akimotoite (MgSiO3) [R-3], under 12 GPa pressure by PET-OMAD-S (machine-learned potential) => bulk elastic modulus 251 GPa; vs lab value: MgSiO3 (ilmenite, R-3) at ambient pressure: bulk modulus 212 GPa (adiabatic)